Simulation summary

When the (001) orthorhombic VTi3C3 surface (Cmcm, orthorhombic) (10.8 Å thick film) is calculated with DFT-LDA, the average DOS within approximately ±0.2 eV of the Fermi level is 0.517 states/eV per atom.